Calculated properties

When a surface Co atom (bonded to 9 Co, and to Cl of the adsorbate; level with the adsorbate-free surface's top heavy atom; one of 2 alike) beside reacted ClF3 (split into Cl (on Co) and 3 × F (on Co)) on bare Co(0001) (coverage 1.19 per nm²) is calculated with RPBE ΔSCF on r2SCAN+rVV10 geometries (remark: its lab check passed, but had no case like this; other products may be lower; about the mean of a spin-split line), the core-level Co 2p3/2 binding-energy shift (relative to the substrate's own line) is -0.26 eV.

We ran r2SCAN on Al_Ni substitution at the Σ3 (112)[11̄0] STGB in CsCl-type NiAl (1.24 solute atoms per nm²) (remark: not checked against measurements) and found that its segregation energy from the same sort of site in bulk NiAl (negative if bound) (most stable site) is -0.50 eV.